Calculated properties

- Nb4TaCN4 (Amm2, orthorhombic), at 4 gigapascals: r²SCAN theoretical band gap Eg 0.00 eV
- InAgCs2Cl6 double perovskite: revPBE+D3 theoretical smallest valence-to-conduction band gap at the same k-point 1.089 eV
- InAu2 (P63/mmc, hexagonal): PBE volume 19.7 Å3/atom
- Sc6Lu2CN (Fm-3m): PBE formation energy per atom -0.34 eV atom⁻¹
- In2GaPSb2 (I-4m2), +2% uniaxial strain along [001]: PBEsol lowest ω_opt(Γ) (< 0 if imaginary) 43.02 cm⁻¹
- PbBiO2 (P63/mmc, hexagonal): PBE density of states N(E) averaged over approximately EF ± 0.2 eV 0.498 states/eV per atom
- Al6Cu3IrRu4 (Amm2, orthorhombic), [001], [010] shear strain component = +4.5%: r²SCAN density of states N(E) averaged over approximately EF ± 0.4 eV 0.454 states/eV per atom, energy difference ΔE with respect to the unstrained lattice 4.932 meV atom⁻¹, τ_shear 2.576 GPa
- cubic K3Sb (Fm-3m), at 1 GPa: PBE+D3 theoretical smallest valence-to-conduction band gap at the same k-point 1.094 eV; vs expt.: K3Sb (cubic, Fm-3m): band gap = 1.4 eV (p-type)
- PbSnBr4 (P2/m, monoclinic), [010], [001] shear strain component = +5.4%: rev-vdW-DF2 average nearest-neighbor distance ⟨dNN⟩ 3.011 Å, minimum first-shell distance around Pb 3.036 Å, distance from Pb to its farthest first-shell neighbor 3.073 Å
- Sn2SSe (R-3m, rhombohedral), R-3m ordered phase, 38% dissimilar pairs: PBEsol volume 25.0 Å3/atom
- InSc2N3 (I4/mmm, tetragonal), uniaxial [110] strain of +0.75%: MACE-MPA-0+D3(BJ) (machine-learned potential) volume 11.8 Å3/atom
- rock salt HfC (Fm-3m, cubic), (110) in-plane biaxial strain of +3%, no out-of-plane cell relaxation: r²SCAN density of states N(E) averaged over approximately EF ± 0.2 eV 0.120 states/eV per atom, energy difference ΔE with respect to the unstrained lattice 40.16 meV atom⁻¹, mean in-plane normal stress in the tension-positive convention 16.58 GPa